Within transition-state theory on rev-vdW-DF2//r²SCAN+rVV10, bis(ethylcyclopentadienyl)ruthenium adsorbed on a full inhibitor layer of acetylacetone (enol) (bound by Hacac + OH* → C5H7O2* + H2O; 3.0 per nm²), less one molecule per cell, on hydroxylated m-ZrO₂(-111) with 4.5 bridging OH/nm² (1.33 nm² of surface per supercell) (remark: not checked against measurements; the reference layer relaxed to a lower form; with estimated vibrations) is found to have an Arrhenius E_a for molecular desorption at 250 °C of 0.63 eV, a log10 of the rate coefficient for molecular desorption in s⁻¹ at 150 °C of 10.7 and a log10 of the rate coefficient for molecular desorption in s⁻¹ at 250 °C of 12.2.
Within HSE06 (relaxed in HSE06), O interstitial defect in amorphous InGaZnO₄ (site forming a peroxide in charge state 0, one O bonded to Ga (1.88 Å) and Zn (1.98 Å), the other to Zn (2.02 Å) and In (2.45 Å)) (remark: a learned potential made the glass; not checked against measurements, and a related check on crystals missed; one site in one model; includes a lasting rearrangement of the glass) is found to have an effective correlation energy U of -0.53 eV.
Within r²SCAN, an O atom (bonded to 2 In and 1 Zn; 3.01 Å from the defect) at an O vacancy holding one H (charge +1; as H on metal; the missing O was bonded to 3 In and 1 Zn; nearest metals Zn at 1.8 Å, In at 2.2 Å, In at 2.4 Å, In at 2.6 Å and In at 3.2 Å) in a-In–Ga–Zn–O with cation ratio In:Ga:Zn = 2:1:2 (remark: not checked against measurements; a learned potential made the glass; without the cell's charged background, about 0.2 eV higher per unit of positive charge; with the core hole its sign may differ) is found to have an initial-state ΔBE(O 1s) vs. the O mean in the defect-free film of -0.33 eV and an O 1s BE shift (initial state only, same atom, defective minus pristine) of 0.21 eV.
Within r²SCAN ΔSCF on r²SCAN+rVV10 geometries, a C atom (in CH3; bonded to 3 H, and to Si of the surface) of reacted AlMeCl2 (split into AlCl2 (on Ni and Si) and CH3 (on Si)) on pristine NiSi(010) in the Pnma setting with b as the smallest lattice parameter (θ = 0.89 nm⁻²) (remark: not checked against measurements; the thin slab distorts; the surface is metastable, as it has a lower form; other products may be lower) is found to have a core-level C 1s binding-energy shift (relative to C bonded to 3 H and Al in gaseous AlMeCl2, after adding the adsorbate-free surface's work function) of -2.45 eV, an initial-state part of the C 1s shift (relative to C bonded to 3 H and Al in gaseous AlMeCl2, after adding the adsorbate-free surface's work function) of 0.06 eV and a final-state (screening) part of the C 1s shift (relative to C bonded to 3 H and Al in gaseous AlMeCl2, after adding the adsorbate-free surface's work function) of -2.51 eV.
a single Cu adatom on two layers of pseudomorphic Cu on Ir(111) was studied in transition-state theory on RPBE with r²SCAN+rVV10's prefactor (remark: not checked against measurements; the added element's arrangement is assumed; only a scale, as the barrier is under 3 kT), where its k_hop per path along the easiest direction (T = 25 °C) equals 2.4e+11 s⁻¹, its k_hop per path along the easiest direction (T = 100 °C) equals 3.7e+11 s⁻¹, its k_hop per path along the easiest direction (T = 250 °C) equals 6.2e+11 s⁻¹ and its k_hop per path along the easiest direction (T = 400 °C) equals 8.3e+11 s⁻¹.
Within RPBE//PBE0-D3(BJ), the gas-phase reaction Al(N(CH3)2)2Cp → Al(N(CH3)2)(CH3N)Cp + CH3 (remark: not checked against measurements) is found to have a reaction enthalpy at 298 K of 289.1 kJ/mol.
RuO4 adsorbed on a full inhibitor layer of 2,2,6,6-tetramethyl-3,5-heptanedione (enol) (bound by Hthd → C11H19O2* + ½ H2; 1.9 per nm²) on clean (0001) surface of ruthenium (1.57 nm² of surface per supercell) was studied in transition-state theory on rev-vdW-DF2//r²SCAN+rVV10 (remark: not checked against measurements; the adsorbed precursor is ionized, so this holds only at about one per cell; with estimated vibrations), where its Arrhenius E_a for molecular desorption at 250 °C equals 0.76 eV, its log10 of the rate coefficient for molecular desorption in s⁻¹ at 150 °C equals 6.3, its log10 of the rate coefficient for molecular desorption in s⁻¹ at 250 °C equals 8.1 and its log10 of the rate coefficient for molecular desorption in s⁻¹ at 350 °C equals 9.2.
Within LC-ωPBE-D3(BJ)/SMD//B3LYP-D4, the scission of the Si-N bond of Si(NHSiH₃)₂(OH)-NHSiH₃ (a Si3N4 model cluster) by OH⁻ in aqueous solution (with 3 extra explicit water molecules and 1 M etchant, via an associative route) (remark: this method missed its lab check; in ωB97M-V/SMD it lies below a neighboring minimum, so is no barrier from that side) is found to have a TS3 free energy vs. free reactants (Si-N bond rupture, 25 °C) of 54.2 kJ/mol.
A H interstitial defect (Hᵢ) in α-quartz GeO₂ (No. 152) (charge +1, atom: Ge with 4 O at 1.72 to 1.90 Å, 2.4 Å from the defect) was studied in HSE06 ΔSCF on r²SCAN geometries (remark: such values missed their lab check), where its ΔBE(Ge 2p) vs. defect-free bulk equals 1.36 eV.
Within RPBE ΔSCF on r²SCAN+rVV10 geometries, a Y atom (bonded to 15 C) of gaseous tris(cyclopentadienyl)yttrium (YCp3) (molecule in vacuo) (remark: its lab check passed, but lacked some of these elements; its calibration, in a metal, may not carry over; less sure for a transition metal in a compound) is found to have an Y 3d5/2 binding energy (referenced to the vacuum level, calibrated to one measured line) of 162.52 eV.
Cl on O's site in amorphous Ga-Zn oxide (Ga:Zn = 1:1) (charge +1, as a chloride ion, with Cl bonded to Ga at 2.33 Å, Ga at 2.37 Å, Zn at 2.44 Å) was studied in r²SCAN (remark: a learned potential made the glass), where its highest harmonic vibrational frequency of the defect atoms (host fixed) equals 288 cm^-1 and its Bader partial charge on that chlorine equals -0.62 e.
the gas-phase dissociation acac⁺ (rearranged) → CH3CCHC(O)CH3 + O⁺ (parent molecule: the neutral radical of the acetylacetonato ligand) was studied in ωB97M-V//ωB97X-D3(BJ) (remark: not checked against measurements; unsure, as CCSD(T) disagrees), where its 0 K dissociation energy equals 11.02 eV.
Within r²SCAN+rVV10, the reaction Cl* + H* → HCl(g) (recombinative desorption) with one atom from each of two neighbouring top atoms that aren't dimerised (GeH-Cl and GeH-H) on otherwise H-covered Si(001)-2×1, with its top three layers of Ge (slab model with a 2.36 nm² lateral cell) (remark: this method missed its lab check on barriers; a lower path may exist) is found to have an energy barrier of 1.91 eV and an E_b,rev referenced to the adsorbed products of 1.56 eV.
Within HSE06 at r²SCAN's lattice, the N–vacancy complex (NSi–VSi) in Si (charge +1, C3v symmetry, local vibrational mode: the only one, 2-fold degenerate) is found to have a vibrational wavenumber in the harmonic approximation using a cell with 64 sites and a single k point of 683 cm^-1.
The model's 5 W atoms bonded to eight W and two O in the electrode in a stack of W(001)/orthorhombic Hf₀.₅Zr₀.₅O₂/W(001) stack with 6.0 extra O atoms per nm² was studied in PBEsol on r²SCAN geometries (remark: atoms' shifts narrowly missed their lab check; one small model of the interface; the stack has a lower, rebuilt form), where its mean initial-state W 4f CLS relative to the average BE in the electrode interior equals 0.54 eV, its minimum initial-state W 4f binding energy minus the mean value inside the electrode equals 0.44 eV and its highest initial-state W 4f chemical shift referenced to the mean peak position inside the electrode equals 0.59 eV.
An O atom (bonded to 2 In and 2 Zn; 3.31 Å from the defect) at interstitial H (charge -1; as a hydroxyl; nearest metals Zn at 2.4 Å, In at 2.6 Å, In at 2.6 Å, In at 3.0 Å and In at 3.0 Å) in a-In–Ga–Zn–O with cation ratio In:Ga:Zn = 4:2:3 was studied in r²SCAN (remark: such values missed their lab check; a learned potential made the glass; it may ionize in a larger cell; metals trap two of the electrons, and in HSE06 such forms are almost never as stable as charge +1; includes a lasting rearrangement of the glass), where its oxygen-17 quadrupolar coupling C_Q equals -2.59 MHz and its η_Q equals 0.58.
An In atom (neighbours O at 2.08, 2.11, 2.18, 2.18 and 2.35 Å; H at 2.00 Å; nearest metal Ga at 3.08 Å; 2.0 Å from the defect) at an O vacancy holding two H (charge +1; as two H on metals; the missing O was bonded to 1 In and 3 Ga; nearest metals Ga at 2.1 Å, Ga at 2.3 Å, In at 2.3 Å, Ga at 2.9 Å and In at 3.6 Å) in amorphous In-Ga-O with In:Ga = 1:5 was studied in LAK on r²SCAN geometries (remark: a learned potential made the glass; the structure isn't a minimum in HSE06; the isotropic part lacks core polarization; this form is never the stable one in HSE06), where its a_iso(¹¹⁵In) equals 20.4 MHz, its smallest-magnitude principal value of the ¹¹⁵In hyperfine tensor equals 18.4 MHz, its ¹¹⁵In A-tensor principal value (middle by absolute value) equals 19.1 MHz and its ¹¹⁵In HFCC (largest-magnitude principal component) equals 23.7 MHz.
The reaction O-H* + HfCpCl3 → O-HfCl3* + CpH (HfCpCl3 = trichloro(cyclopentadienyl)hafnium) on O-terminated TiN(111) with 1 ML O on the sites of the next N layer and H on 1/3 of the O atoms (0.93 nm² supercell, gas pressure 10 Pa) was studied in transition-state theory on r²SCAN+rVV10 (remark: this method missed its lab check on sticking probabilities; with estimated vibrations), where its log10 of the prefactor of the reaction from the adsorbed state in s⁻¹ at 250 °C equals 12.0 and its common logarithm of the forward reaction rate coefficient (per second, from the adsorbed state) at 250 °C equals 3.6.
A Si atom (bonded to 1 H at 1.59 Å and 3 Si at 2.34 to 2.35 Å; bonded to the added H; 8.7 Å into the Si from the interface) at interstitial H (charge +1; 7.6 Å into the Si from the interface) in a stack of SiO₂/Si(110) interface was studied in HSE06 ΔSCF (remark: atoms' shifts narrowly missed their lab check; one small model of the interface; the frozen core made Si's shifts 12% too large in test molecules), where its Si 2p binding energy shift with respect to the average in the interior of defect-free silicon equals 1.15 eV.
Within r²SCAN+rVV10, an isolated slab of 5 cation layers cut parallel to the (010) plane of β-Ga₂O₃ (space group C2/m) (indices in the a, b, c = 12.2, 3.0, 5.8 Å setting, adsorbate-free) (remark: not checked against measurements; it may have no barrier to the lower form; only metastable) is found to have a γ_surf (mean of both faces) of 1.97 J/m2, an energy relative to the bulk β (C2/m) phase of 849.4 meV per cation, a ΔE above the lowest-energy configuration found for the same film of 102 meV per cation and an absolute electrostatic potential energy difference between the vacuum regions on either side of the slab of 0.77 eV.
the post-reaction complex for the gas-phase ligand metathesis NbF₅ + Al(CH₃)₃ → Nb(CH₃)F₄ + Al(CH₃)₂F (total electron spin 0) was studied in PW6B95-D3(BJ)//ωB97X-D3(BJ) (remark: not checked against measurements), where its enthalpy minus the summed enthalpies of the isolated reactants, all at 298 K equals -167.0 kJ/mol.
Within HSE, the vacancy–vacancy complex (VO–VO) in zircon-type HfSiO₄ (charge +1, spin 1/2, about C2v symmetry, nucleus: Hf with 7 O at 2.03 to 2.25 Å, 3.67 Å from the atom with the most spin, mean of 2 alike) (remark: hardly checked against measurements for such a metal; the orbital term is left out, and may be large; the isotropic part lacks core polarization) is found to have a ¹⁷⁷Hf principal hyperfine coupling constant (smallest in magnitude) of 30.6 MHz, an intermediate-magnitude principal value of the ¹⁷⁷Hf hyperfine tensor of 33.3 MHz and a largest-magnitude principal value of the ¹⁷⁷Hf hyperfine tensor of 46.8 MHz.
Within CCSD(T)//ωB97X-D3(BJ), the gas-phase dissociative electron attachment e⁻ + CF3CHO → CF2CHO + F⁻ (parent molecule: trifluoroacetaldehyde) (remark: not checked against measurements) is found to have a thermochemical threshold E_th(0 K) of 1.58 eV.
the gas-phase reaction TiCl3(OSiH3) → TiCl3 + OSiH3 was studied in r²SCAN-D4//PBE0-D3(BJ) (remark: not checked against measurements), where its bond-breaking enthalpy at 298 K equals 465.1 kJ/mol.